Computed values

[PBE0-D3(BJ)] gaseous Sn(OMe)2: shortest Sn-O distance (centre to ligand) = 1.964 Å, longest Sn-O distance (centre to ligand) = 1.986 Å, intrinsic atomic orbital charge on the central Sn = 0.96 e, Bader charge on the central Sn = 1.31 e